Computed values

Q: What does derived from AMSET without the carriers' screening of phonons (r2SCAN's bands fitted to HSE06's, with spin-orbit coupling), and from the phonons' Boltzmann equation (r2SCAN+rVV10) give for rhombohedral HgSSeZn (R3m)?
A: The peak n-type ZT at 900 K with the lattice thermal conductivity scaled from 300 K is 0.62.

Q: What does derived from AMSET without the carriers' screening of phonons (r2SCAN's bands fitted to HSE06's, with spin-orbit coupling), and from the phonons' Boltzmann equation (r2SCAN) give for tetragonal CdMg14O16Zn (P4/mmm)?
A: The peak n-type ZT at 900 K with the lattice thermal conductivity scaled from 300 K is 0.0353.